crystal	space group	case	functional	remark	result
orthorhombic Ni2Si (dinickel silicide)	Pnma, No. 62	Cr diffusion by exchange with a vacancy, substitutional on the Ni site, paired with a Ni vacancy, b < a < c setting	RPBE on r2SCAN geometries	not checked against measurements; activation energies built on it missed their lab check	migration energy along [010] 1.37 eV; upper bound on the migration barrier within the (100) plane 1.60 eV; upper bound on the 3D migration barrier 1.66 eV; maximum saddle-point energy of the dopant-moving jumps, with the lowest dopant–vacancy pair as zero 1.07 eV
S-substituted InN (P63mc, N-site dopant fraction 2.78%, dopant density 8.9×10²⁰ cm⁻³)	-	neutral dopants on a regular lattice, r2SCAN cell of the dopant-free crystal, SOC off	LAK on r2SCAN geometries	not checked against measurements	number of delocalised electrons contributed per dopant 1
clean (111)B surface of GaAs with 2×2 reconstruction	-	reaction CBr4(g) → CBr3* + Br* (dissociative adsorption) at two atoms of one trimer (bare As and bare As), A = 1.66 nm² per surface cell	HSE06-D3(BJ)//r2SCAN+rVV10	not checked against measurements	adsorption energy prior to reaction, negative for binding -0.75 eV; reaction energy with the separated reactants as the zero of energy, to the product -1.29 eV
reaction SiCl4* → SiCl3* + Cl* on Si-terminated NiSi2(111) precovered with 1.7 PF3 per nm²	-	in-plane cell area 1.15 nm²	RPBE//rev-vdW-DF2	only an estimate, as no saddle converged; the reactant is unbound in this method, so this means little	energy barrier for the surface reaction from the adsorbed initial state 0.89 eV
clean monoclinic HfO2(001) surface	-	surface Hf atom (bonded to 6 O, and to Cl of the adsorbate; 1.1 Å below the adsorbate-free surface's top heavy atom) beside reacted AlCl3 (split into AlCl2 (on Hf and O) and Cl (on Hf)), coverage = 0.95/nm2	r2SCAN on r2SCAN+rVV10 geometries	the surface is metastable, as it has a lower form; other products may be lower	net Bader charge of the hafnium atom in the ground state 2.62 e; atoms-in-molecules (AIM) charge on Hf with the core vacancy present and its charge counted 2.74 e
ordered Hf0.5Zr0.5O2	Pc, No. 7	substitutional Fe impurity at the Hf site (Fe_Hf), total magnetic moment 5 μB for q = +1 and 6 μB for q = 0	r2SCAN + one-dimensional multiphonon theory with HSE06 coupling	the same atoms are lower as another defect; the spin is unsure; a lower electronic state was found; the host also self-traps holes; from an extrapolated curve; such values missed their lab check badly, and real capture can be far faster	σ_p(T = 300 K) for direct multiphonon capture of a hole at a defect of charge 0 3.4e-16 cm²
initially bare α-Al2O3(1-102), after adsorbing 4.1 HF per nm²	-	1.22 nm² cell	r2SCAN+rVV10	from a provisional projection	mean ICOHP of the intact O–Al back bonds before modification, for surface O bonded to 1 H of the added atoms -5.51 eV; mean ICOHP of the intact O–Al back bonds after modification, for surface O bonded to 1 added H -4.03 eV
aqueous-phase Ge-O bond scission by H3PO4 in the SiGe oxide model cluster Ge(OH)3-OSiH3	-	2 added explicit waters, c(etchant) = 1 mol/L, along the associative path	PBE0-D3(BJ)/SMD//B3LYP-D4	this method missed its lab check; the change with temperature is unreliable	log₁₀(k_TST/s⁻¹) per bond (80 °C, [etchant] = 1 M) 5.2; log₁₀(k_TST/s⁻¹) per bond (160 °C, [etchant] = 1 M) 4.6
rhombohedral Bi2Se3	R-3m	interstitial Li	r2SCAN+rVV10	-	Q_Bader(Li), q = +1 0.89 e
bare Rh(111)	-	ordered monolayer of the phosphonic acid C18H39O3P (R-PO(OH)2 → RPO3H* + ½ H2, R = octadecyl), 4.02 molecules per nm², 1 per cell	BEEF-vdW on rev-vdW-DF2 geometries	not checked against measurements	SAM formation energy per molecule vs the unfunctionalized surface and gas-phase precursor (negative if exothermic) -2.14 eV; substrate work function before coating 5.37 eV
N at the Rh(111)/α-quartz SiO2(0001) coincidence interface with O-terminated SiO2	-	most stable interstitial site, 0.81 nm² per solute atom, 13:4 coincidence of surface unit cells, 13.9° in-plane rotation, strain in SiO2 of -1.5% and -1.5%	DFT (r2SCAN)	not checked against measurements; an idealized interface, with no sites tried inside the SiO2	segregation energy with respect to the interstitial solute in bulk Rh (negative if bound) -1.10 eV
wurtzite GaN	P63mc	Ta on Ga's site, charge +1, spin 1/2, about Cs symmetry, nucleus: Ga with 4 N at 1.93 to 1.97 Å, 3.28 Å from the atom with the most spin, mean of 2 alike	r2SCAN on HSE06 geometries	-	C_Q(⁶⁹Ga) 12.5 MHz; local spin population from Voronoi analysis 0.008 electrons
CH3CH2OH* → CH2CH2OH* + H* on Ru(0001) at a DMPD precoverage of 1.3 nm⁻²	-	1.59 nm² cell, dmpd: 2,4-dimethylpentadienyl	r2SCAN+rVV10//rev-vdW-DF2	the same calculation in rev-vdW-DF2 missed its lab check on clean surfaces' barriers	energy barrier for the surface reaction from the adsorbed initial state 0.62 eV; reverse reaction barrier with respect to separately adsorbed products 0.85 eV
(101)-oriented α-cristobalite SiO2 with a single-silanol surface concentration of 4.9 × 10¹⁴ cm⁻²	-	N atom (in C6H20N4Ta; bonded to 2 C and Ta; one of 2 alike) of the adsorbed product of the step O-Ta(NMe2)4* + NH3 → O-Ta(NH2)(NMe2)3* + HNMe2 (earlier: Ta(NMe2)5 binds at O-H and loses NMe2 as HNMe2), coverage = 0.61/nm2	HSE06 ΔSCF on r2SCAN+rVV10 geometries	its lab check passed, but had no case like this; the product may have lower forms	N 1s binding energy (referenced to the vacuum level of the adsorbate-free surface, calibrated to one measured line) 403.73 eV
beta-Si3N4	P63/m	Ge on Si's site next to P on Si's site, net spin 0 μB at charge -1 and 1 μB at charge -2, in a metastable form at charge -2	HISS	it has rearranged away from the named sites; one charge is never the lowest (negative U); from an extrapolated curve; such barriers missed their lab check, and real ones can be far lower	Marcus barrier height for electron trapping at the defect with charge -1 0.18 eV
polar orthorhombic (Pca21) Hf0.5Zr0.5O2 with La on 12.5% of the cation sites and compensating vacancies on 3.12% of the O sites	-	clamped to the polar phase's (001) plane at +2% biaxial strain, in its own lowest orientation, one quasi-random Hf14Zr14La4O62 cell	DFT (r2SCAN)	not checked against measurements; the polar phase is strongly distorted; the best-oriented polar phase is strongly distorted	ΔE relative to the polar Pca2_1 film -11.7 meV per formula unit
interstitial O in amorphous Ga-Zn oxide (Ga:Zn = 2:1)	-	at a site where it rests at charge 0 as a peroxide ion, with O bonded to Ga at 1.90 Å, and O bonded to Zn at 2.05 Å, Zn at 2.08 Å, Ga at 2.19 Å, Fermi level at the conduction band minimum, against ½O2	DFT (r2SCAN)	a learned potential made the glass; not checked against measurements, and a related check on crystals missed; a single hole may be bound too weakly; one site in one model; includes a lasting rearrangement of the glass	charged-state formation energy (q = -1) -0.38 eV
HfOF2 in the amorphous phase	-	reaction Hf* + CO(g) → Hf(CO)* at a top Hf atom (originally bonded to 6 F), surface area of 1.39 nm² per cell	RPBE//r2SCAN+rVV10	not checked against measurements; a state may be metastable; one site of one small amorphous model	ΔE_uptake of the ligand 0.68 eV
amorphous In-Ga-Zn-O (In:Ga:Zn = 2:1:1)	-	O atom (bonded to 3 In and 1 Ga; 2.92 Å from the defect) at interstitial H (charge -1; as H on metal; nearest metals In at 1.8 Å, Ga at 1.9 Å, Ga at 2.7 Å, Ga at 3.2 Å and In at 3.2 Å)	LAK on r2SCAN geometries	such values missed their lab check; a learned potential made the glass; the structure isn't a minimum in HSE06; usually not the lowest form at this charge; includes a lasting rearrangement of the glass; the sign means little, as η is near 1	¹⁷O C_Q -1.27 MHz
monoclinic zirconium dioxide	-	substitutional Rh impurity at the Zr site (Rh_Zr), charge +1, spin 1, about C1 symmetry, nucleus: O with 1 Rh at 2.08 Å and 3 Zr at 2.18 to 2.32 Å, 2.08 Å from the atom with the most spin	r2SCAN on HSE06 geometries	-	quadrupolar coupling constant χ of oxygen-17 -4.33 MHz; local spin population from Voronoi analysis 0.019 electrons
non-crystalline Ga2O3	-	O vacancy holding one H (charge 0; as H on metal; the missing O was bonded to 3 Ga; nearest metals Ga at 1.5 Å, Ga at 1.7 Å, Ga at 2.7 Å, Ga at 2.8 Å and Ga at 3.4 Å)	LAK on r2SCAN geometries	not checked against measurements; a learned potential made the glass; this form is never the stable one in HSE06	second-moment width √M_2 of the full In, Ga and H ESR hyperfine envelope 102.3 mT; RMS field spread σ_B of the whole In, Ga and H EPR hyperfine pattern about its center of gravity (largest single-nucleus contribution excluded) 9.4 mT; spin PR (fraction of the ~180-atom supercell) 0.033
clean InN(0001)-2×2 with In adatoms	-	reaction Si2H6(g) → SiH3* + SiH3* (dissociative adsorption; SiH3 goes to the In adatom and SiH3 to the In rest atom) at an adatom and the nearest rest atom (bare In and bare In), 1.30 nm² cell	rev-vdW-DF2//r2SCAN+rVV10	not checked against measurements; its electronic state is in doubt	reaction energy with the separated reactants as the zero of energy, to the product -0.67 eV
adsorbate-free Ir(111)	-	band of the bend of CH bonded to two C, Ir and Ru (the 2nd highest in wavenumber of 3 such; one mode per cell) at the reacting site after the step Ru(EtCp)2 → C14H17Ru* + H* (Ru(EtCp)2 dissociates at a C-H bond of an ethyl's CH3), in-plane cell area of 1.0 nm²	DFT-PBEsol	such values missed their lab check in r2SCAN+rVV10; the product may have lower forms	vibrational frequency in the harmonic approximation 914 cm⁻¹
isolated Ga adatom on a 1T-HfS2 monolayer	-	-	r2SCAN+rVV10	this method missed its lab check on metal adatoms; may depend on the cell and k-mesh	adsorption energy relative to the free atom (negative = bound) -2.243 eV